Simulation summary

ωB97M-V//r2SCAN+rVV10 run on NH2/OH/NH-terminated amorphous Si2N2O (1.7, 3.4 and 3.4 groups/nm², respectively), SiHCl3 adsorbed, in-plane cell area 1.18 nm² (remark: not checked against measurements; includes a surface proton's move; one patch of a glass that a learned potential made; the slab has a lower form) finished: E_ads of the molecule (negative = bound) = -0.50 eV
optB88-vdW//r2SCAN+rVV10 run on clean Cu(111), tetrakis(ethylmethylamido)hafnium adsorbed on a full inhibitor layer of acetic acid (bound by AcOH → C2H3O2* + ½ H2; 6.7 per nm²), less one molecule per cell,, in-plane cell area 1.48 nm² (remark: not checked against measurements) finished: E_ads of the molecule (negative = bound) = -0.98 eV
r2SCAN+rVV10 run on bare WC(0001), ending in W, MoOCl4 adsorbed, in-plane cell area 0.88 nm² (remark: not checked against measurements) finished: E_ads of the molecule (negative = bound) = -3.82 eV
rev-vdW-DF2//r2SCAN+rVV10 run on bare Mo(110), Mo(CO)6 adsorbed on a full inhibitor layer of butylphosphonic acid (bound by BuPO3H2 → PC4H10O3* + ½ H2; 5.9 per nm²), 1.54 nm² cell (remark: not checked against measurements; its electronic state is in doubt) finished: E_ads of the molecule (negative = bound) = -0.29 eV
r2SCAN+rVV10 run on bare TiN(100) slab, RuO4 adsorbed on a full inhibitor layer of butylphosphonic acid (bound by BuPO3H2 → PC4H10O3* + ½ H2; 5.6 per nm²), in-plane cell area 1.78 nm² (remark: not checked against measurements; the adsorbed precursor is ionized, so this holds only at about one per cell) finished: E_ads of the molecule (negative = bound) = -0.85 eV
HSE06-D3(BJ)//r2SCAN+rVV10 run on amorphous Al2O3 surface with an OH density of 7.2 nm⁻², H2O adsorbed on a full inhibitor layer of acetic acid (bound by AcOH + OH* → C2H3O2* + H2O; 5.4 per nm²), in-plane cell area 1.11 nm² (remark: r2SCAN+rVV10 missed its lab check on layers' densities and losses; one patch of a glass that a learned potential made; the slab has a lower form) finished: E_ads of the molecule (negative = bound) = -0.89 eV
rev-vdW-DF2//r2SCAN+rVV10 run on clean Ru(0001), tetrakis(ethylmethylamido)hafnium adsorbed, in-plane cell area 1.01 nm² (remark: this method missed its lab check on desorption; crowded by its periodic images) finished: E_ads of the molecule (negative = bound) = -3.09 eV
rev-vdW-DF2//r2SCAN+rVV10 run on β-Si3N4(0001) with 6.0 OH and 6.0 NH per nm², H2 adsorbed on a full inhibitor layer of (dimethylamino)trimethylsilane (bound by SiMe3(NMe2) + H* → SiC3H9* + C2H7N; 2.0 per nm²), 1.50 nm² cell (remark: r2SCAN+rVV10 missed its lab check on layers' densities and losses; the slab has a lower form) finished: E_ads of the molecule (negative = bound) = -0.03 eV
rev-vdW-DF2//r2SCAN+rVV10 run on bare (001) face of TiSi2 in the C54 structure (Strukturbericht notation), MoO2Cl2 adsorbed on a full inhibitor layer of butanal (bound by butanal → C4H7O* + H*; 3.8 per nm²), less one molecule per cell,, in-plane cell area 1.57 nm² (remark: not checked against measurements; includes a rearrangement of the surface; the slab has a lower form) finished: E_ads of the molecule (negative = bound) = -2.98 eV
ωB97M-V//r2SCAN+rVV10 run on amorphous TiO2 surface with an OH density of 4.1 nm⁻², H2O adsorbed on a full inhibitor layer of butanethiol (bound by BuSH + OH* → C4H9S* + H2O; 2.7 per nm²), in-plane cell area 1.46 nm² (remark: r2SCAN+rVV10 missed its lab check on layers' densities and losses; one patch of a glass that a learned potential made) finished: E_ads of the molecule (negative = bound) = -0.83 eV
r2SCAN+rVV10 run on amorphous SiO2 with 4.1 OH per nm², RuO4 adsorbed on a full inhibitor layer of butyl(dimethylamino)dimethylsilane (bound by SiMe2(nBu)(NMe2) + H* → SiC6H15* + C2H7N; 2.1 per nm²), less one molecule per cell,, 1.45 nm² cell (remark: not checked against measurements; one patch of a glass that a learned potential made; the slab has a lower form) finished: E_ads of the molecule (negative = bound) = -0.55 eV
rev-vdW-DF2//r2SCAN+rVV10 run on amorphous HfO2 surface with an OH density of 6.7 nm⁻², benzoic acid adsorbed, in-plane cell area 1.19 nm² (remark: not checked against measurements; one patch of a glass that a learned potential made) finished: E_ads of the molecule (negative = bound) = -1.48 eV
rev-vdW-DF2//r2SCAN+rVV10 run on Si(100)-(2×1) with H-Si-Si-H surface dimers (one H per dimer atom), dimethylbis(methylcyclopentadienyl)hafnium adsorbed, in-plane cell area 1.18 nm² (remark: not checked against measurements; crowded by its periodic images) finished: E_ads of the molecule (negative = bound) = -0.56 eV
rev-vdW-DF2//r2SCAN+rVV10 run on clean Co(0001), MoCl5 adsorbed on a full inhibitor layer of aniline (bound by aniline → C6H6N* + ½ H2; 2.0 per nm²), in-plane cell area 1.47 nm² (remark: not checked against measurements; the inhibitors move aside, over an unknown barrier) finished: E_ads of the molecule (negative = bound) = -2.99 eV
r2SCAN+rVV10 run on clean W(110), MoCl5 adsorbed on a full inhibitor layer of methanesulfonic acid (bound by MeSO3H → CH3SO3* + ½ H2; 6.1 per nm²), in-plane cell area 1.48 nm² (remark: not checked against measurements; the adsorbed precursor is ionized, so this holds only at about one per cell) finished: E_ads of the molecule (negative = bound) = -2.01 eV
rev-vdW-DF2//r2SCAN+rVV10 run on hydroxylated monoclinic ZrO2(-111), with 4.5 bridging OH per nm², HfCl4 adsorbed, 1.33 nm² cell (remark: not checked against measurements; includes a rearrangement of the surface) finished: E_ads of the molecule (negative = bound) = -2.94 eV
HSE06-D3(BJ)//r2SCAN+rVV10 run on pristine Ge(100) with tilted dimers in a p(2×2) arrangement, SiH4 adsorbed, in-plane cell area 1.28 nm² (remark: not checked against measurements) finished: E_ads of the molecule (negative = bound) = -0.48 eV
optB88-vdW//r2SCAN+rVV10 run on bare Pt(111), butanethiol adsorbed, 1.07 nm² cell (remark: not checked against measurements; its electronic state is in doubt) finished: E_ads of the molecule (negative = bound) = -1.73 eV
optB88-vdW//r2SCAN+rVV10 run on disordered RuO2 layer on Ru(0001), with 3.8 OH per nm² (a model of ruthenium's native oxide), H2 adsorbed, 1.57 nm² cell (remark: not checked against measurements; its electronic state is in doubt; one patch of a glass that a learned potential made) finished: E_ads of the molecule (negative = bound) = -0.15 eV
optB88-vdW//r2SCAN+rVV10 run on bare TiC(100) slab, H2 adsorbed, in-plane cell area 1.21 nm² (remark: not checked against measurements) finished: E_ads of the molecule (negative = bound) = -0.13 eV